Calculations on K2Au2SeS3 in Amm2 with r²SCAN yield a density ρ of 5.243 g/cc, a ⟨dNN⟩ of 2.622 Å, a lattice parameter a of 3.557 Å, a cell parameter along the b axis of 10.78 Å, a lattice parameter c of 10.69 Å and an average bond length from Se to its 2 closest atoms of 2.466 Å. With r²SCAN, we obtain for SnGeS₄ in Pc a density ρ of 3.376 g/cc, a ⟨dNN⟩ of 2.252 Å, a lattice parameter a of 6.147 Å, a cell parameter along the b axis of 6.267 Å, a lattice parameter c of 10.19 Å and a lattice angle β of the conventional cell of 126.8 deg. With r²SCAN, we obtain for TaNi₆Ga in P-6m2 a density ρ of 10.85 g/cc, a ⟨dNN⟩ of 2.495 Å, a lattice parameter a of 5.081 Å, a lattice parameter c of 4.128 Å and a ⟨d⟩ from the Ga site to its 12 NNs of 2.542 Å. Calculations on Ag₄Al in Immm with r²SCAN yield a density ρ of 9.060 g/cc, a ⟨dNN⟩ of 2.836 Å, a lattice parameter a of 2.912 Å, a cell parameter along the b axis of 3.950 Å, a lattice parameter c of 14.61 Å and a ⟨d⟩ from the Al site to its 12 NNs of 2.854 Å. With r²SCAN, we obtain for InGaAlVAs₄ in Pm a density ρ of 4.791 g/cc, a ⟨dNN⟩ of 2.481 Å, a lattice parameter a of 7.031 Å, a cell parameter along the b axis of 4.101 Å, a lattice parameter c of 7.137 Å and a lattice angle β of the conventional cell of 108.8 deg. With r²SCAN, we obtain for ZnCdSe₂ in P4/mmm a density ρ of 6.613 g/cc, a ⟨dNN⟩ of 2.761 Å, a lattice parameter a of 3.905 Å, a lattice parameter c of 5.528 Å and a ⟨d⟩ from the Zn site to its 6 NNs of 2.762 Å. With r²SCAN, we obtain for Pb₃Ge₂Sn in Imm2 a density ρ of 7.190 g/cc, a ⟨dNN⟩ of 2.745 Å, a lattice parameter a of 4.413 Å, a cell parameter along the b axis of 4.613 Å, a lattice parameter c of 20.09 Å and a ⟨d⟩ from the Pb site to its 4 NNs of 2.887 Å. With PBEsol, we obtain for CaPr₂S₃ in P-3m1 a density ρ of 5.138 g/cc, a ⟨dNN⟩ of 2.809 Å, a lattice parameter a of 3.961 Å, a lattice parameter c of 9.947 Å and a ⟨d⟩ from the Pr site to its 6 NNs of 2.834 Å. With HSE06, we obtain for Rb2LiLuF6 in Fm-3m a density ρ of 4.948 g/cc, a ⟨dNN⟩ of 2.314 Å, a lattice parameter a of 8.557 Å and a ⟨d⟩ from the Lu site to its 6 NNs of 2.144 Å. With r²SCAN, we obtain for Rb₂PdF₆ in P-3m1 a density ρ of 4.491 g/cc, a ⟨dNN⟩ of 2.153 Å, a lattice parameter a of 5.903 Å, a lattice parameter c of 4.796 Å and a ⟨d⟩ from the Rb site to its 12 NNs of 2.986 Å. With PBEsol, we obtain for InSb in P21/m a density ρ of 7.272 g/cc, a ⟨dNN⟩ of 3.062 Å, a lattice parameter a of 3.062 Å, a cell parameter along the b axis of 5.292 Å, a lattice parameter c of 6.669 Å and a lattice angle β of the conventional cell of 90.68 deg. Experimentally, InSb (F-43m) has a density of 5.775 g/cm³ (298 K). With HSE06, we obtain for Be₄ZnCdSe₆ in P1 a density ρ of 4.846 g/cc, a ⟨dNN⟩ of 2.278 Å, a lattice parameter a of 6.560 Å, a cell parameter along the b axis of 6.596 Å, a lattice parameter c of 6.627 Å and an average bond length from Zn to its 4 closest atoms of 2.464 Å. With r²SCAN, we obtain for CaCoSn in P4/nmm a density ρ of 5.203 g/cc, a ⟨dNN⟩ of 2.779 Å, a lattice parameter a of 4.538 Å, a lattice parameter c of 6.748 Å and a ⟨d⟩ from the Co site to its 4 NNs of 2.627 Å. With r²SCAN, we obtain for TiPt2Ag in I4/mmm a density ρ of 14.67 g/cc, a ⟨dNN⟩ of 2.778 Å, a lattice parameter a of 4.009 Å, a lattice parameter c of 7.692 Å and a ⟨d⟩ from the Ti site to its 12 NNs of 2.797 Å. With r²SCAN, we obtain for spinel CuGa₂O₄ in Fd-3m (remark: doubtful: the cell's symmetry or starting geometry may have kept it from a lower structure) a density ρ of 6.156 g/cc. As measured, CuGa2O4 (Fd-3m) has a density of 6.17 g/cm³ (spinel, X-ray density). With HSE06, we obtain for Tl₂SeSO₅ in P1 a density ρ of 5.333 g/cc, a ⟨dNN⟩ of 1.833 Å, a lattice parameter a of 4.810 Å, a cell parameter along the b axis of 5.750 Å, a lattice parameter c of 7.618 Å and an average distance from the Tl site to its first coordination shell of 3.075 Å.